First-principles data

When an isolated sheet of tungsten telluride in P-6m2, hexagonal (layer number N = 1) is calculated with DFT (r2SCAN), the hole effective mass mh* harmonically averaged over directions is 0.391 m0.
We ran hybrid DFT (HSE06) on Pt substituting for Cu in CuBC4N4 in P-43m (1 in 4) and found that its substitution energy E_sub is 2.4 eV.
When the TiBi2(010) surface in Fddd, orthorhombic (thickness t = 10.1 Å) is calculated with DFT (r2SCAN), the density of states within about 0.2 eV of the Fermi energy is 0.716 states/eV per atom.
When Ir2CuPd in F222, orthorhombic is calculated with mBEEF, the average volume per atom is 13 A^3/atom.